DFT results

Calculations on trigonal As$_{2}$Mg$_{2}$Zn (space group P3m1) with r²SCAN yield a calculated density of 4.39 g/cm³, a signed distance to the hull of all other phases (positive above) of 8 meV per atom and a cohesive energy (E$_{coh}$) of 2.73 eV/atom.